Computed values

compound	case	theory	smallest bond length between C of the adsorbate and Ir of the surface [Å]	r_max(C–H), adsorbate-internal bonds [Å]	intra-adsorbate C–C bond length [Å]	C–O bond length in the adsorbate [Å]	O–H bond length in the adsorbate [Å]
CH2CH2OH adsorbed at Ir(111) with 2.5 nm⁻² of pre-adsorbed Me-amd	1.61 nm² cell, Me-amd: N,N'-dimethylacetamidinate	rev-vdW-DF2	2.12	1.11	1.51	1.46	0.99